BaFeRhP₂ (barium iron rhodium phosphide) (I4̄m2) (uniaxially strained by -0.5% along [001]) was studied in r²SCAN+rVV10, where its volume equals 18.6 Å³ per atom.
Within PBEsol, Cd₂Si₂P₃Sb (C2) is found to have a volume of 22.8 Å³ per atom.